Calculated properties

r²SCAN predicts that sodium perrhenate in I4₁/a, #88 has a mass per unit volume of 5.49 g/cc, a signed distance to the hull of all other phases (positive above) of -191 meV/atom and an atomization energy per atom of 5.31 eV atom⁻¹. Measurements on it find a density of 5.39 g/cm³.

r2SCAN+rVV10 gives NaPb3Cl7 in Cmcm a mass per unit volume of 4.68 g/cc, a signed distance to the hull of all other phases (positive above) of 69 meV/atom and an atomization energy per atom of 3.30 eV atom⁻¹.

r²SCAN predicts that La₂HgO₄ in C2/m, #12 has a K0 of 98 GPa.

r²SCAN gives Ge in dilute solid solution in NbB₃ in C2/c, #15 an enthalpy of dissolution per Ge atom of 3.03 eV, a heat of solution of germanium at its solubility limit of 3.10 eV and a ΔV per Ge atom of 2.8 Å³.

DD-r2SCANH with spin-orbit coupling gives InGeSe₃ in P3̄1m, #162 a computed band-gap energy of 1.61 eV.

r2SCAN, against HSE06's band edges predicts that Si-site Ru (Ru_Si) in Mg₂GeSiN₄ in Pmn2₁, #31 has an EC − ED of 1.82 eV, an acceptor transition level relative to the valence band maximum of 3.44 eV and a distance of the deepest charge transition level from the closer band edge of 1.82 eV.

the study of doping limits (r2SCAN+rVV10, against HSE06's band edges) predicts that Ca₂Sn₂O₅Cl₂ in I4/mmm, #139 has an n-type Fermi-level pinning position below the conduction band edge of -0.19 eV and a p-type doping limit above the VBM of 1.86 eV.

r²SCAN gives the neutral N vacancy (V_N) in Y₃Zr₂N₄ in C2/m, #12 a vacancy-induced Δμ_tot of 0.00 Bohr magnetons.

r²SCAN predicts that MgPt2Ge in Cmcm has a mass per unit volume of 12.56 g/cc, an atomization energy per atom of 4.90 eV atom⁻¹ and a N(EF) of 0.23 per eV per atom.

r²SCAN predicts that Sc₂BiTe in P6₃/mmc, #194 has a mass per unit volume of 6.70 g/cc, a signed distance to the hull of all other phases (positive above) of 15 meV/atom, an atomization energy per atom of 4.25 eV atom⁻¹ and a N(EF) of 0.62 per eV per atom.

r²SCAN predicts that Ta₆Nb(325̄1) surface in R3̄, #148 has an electron work function of 4.24 eV.

r²SCAN gives the neutral Zr vacancy (V_Zr) in Zr₃SnO₈ in P4̄3m, #215 a vacancy-induced Δμ_tot of 2 Bohr magnetons.

r²SCAN predicts that CuZn2AlSe4 in I-4 has a ΔEf of -0.80 eV atom⁻¹.

r²SCAN gives In₈Se(211) surface in I4/mmm, #139 a surface energy σ of 0.21 J m⁻².

r²SCAN gives Mg₅Zn₆ in Cmmm, #65 a ΔEf of -0.10 eV atom⁻¹.

r²SCAN predicts that Mg₄Hg in I4/m, #87 has a magnetic moment of 0.00 μB per atom.

r²SCAN predicts that SrAu₂SnS₄ in C222₁, #20 has a ΔEf of -0.84 eV atom⁻¹.

r²SCAN gives the (100) surface of SrGa2O4 in P21/c an ionisation energy of 5.42 eV.

r2SCAN+rVV10 predicts that Zn₂TeS(112̄0) surface in P3m1, #156 has an ionisation energy of 5.34 eV.

DD-r2SCANH with spin-orbit coupling predicts that MgCdSe₂ in I4̄2d, #122 has a computed band-gap energy of 3.09 eV.

HSE06, on the structure from r2SCAN gives PuNbO₄ in C2/c, #15 an electronic part of the relative permittivity (εel) of 5.09.

HSE gives FeSi-type RuGe an atomic volume of 14.1 A^3/atom.

G₀W₀@r2SCAN, with the vacuum from r2SCAN predicts that γ-magnesium orthogermanate(100) surface has a G0W0 electron affinity of the most stable surface of 4.37 eV and an E_vac − E_VBM (G0W0, lowest-energy surface) of 10.93 eV.

r²SCAN gives NbSi₁₅B₈P₈ in C2, #5 (remark: the magnetic order is undecided) a largest atomic magnetic moment of 0.38 Bohr magnetons, a μ0M of 0.02 T and an E(lowest non-FM order) − E(FM) of -2 meV per magnetic atom.